Calculated properties

## Cs2Mg2Cl3I3 (Pm)
PBE0@PBE results
theoretical band gap: 5.58 eV